formula; symmetry; system; method; result
Mo2Se6Zr; -; 2D form, on the lattice of Hf2ZrSe6; PBE; electronic density of states at the Fermi level N(EF) 0.359 states/eV per atom
CoMn3Te4; C2/m, #12; -; PBE; "electronic density of states at the Fermi level N(EF) 0.511 states/eV per atom; degree of spin polarisation around EF 27.65 %; highest spin magnetic moment among all atomic sites 3.779 Bohr magnetons"
Al2NiRu; P4/mmm, #123; +1.2% uniaxial strain along [001]; PBE; "electronic density of states at the Fermi level N(EF) 0.343 states/eV per atom; mean Fermi speed 5.422 10⁵ m/s; axial stress under uniaxial loading (tensile positive) 2.902 GPa"
Cu6NiPt; Fm-3m, #225; -; vdW-DF-cx; electronic density of states at the Fermi level N(EF) 0.484 states/eV per atom
S3SiZn; -; 2D form, on the lattice of CdSiS3; LDA; electronic density of states at the Fermi level N(EF) 0.225 states/eV per atom
HfN; P6_3/mmc, #194; -; PBE; electronic density of states at the Fermi level N(EF) 0.278 states/eV per atom
antiperovskite Fe3NNi; -; -0.75% uniaxial strain along [110]; BLYP; "electronic density of states at the Fermi level N(EF) 0.921 states/eV per atom; degree of spin polarisation around EF -55.54 %; highest spin magnetic moment among all atomic sites 2.297 Bohr magnetons"
InS; P6_3/mmc, #194; started as NiAs type; rev-vdW-DF2; "electronic density of states at the Fermi level N(EF) 0.316 states/eV per atom; mean Fermi speed 7.341 10⁵ m/s"
Mn2Fe3; C2/m; -; PBEsol; "electronic density of states at the Fermi level N(EF) 1.467 states/eV per atom; degree of spin polarisation around EF 60.50 %; highest spin magnetic moment among all atomic sites 2.118 Bohr magnetons"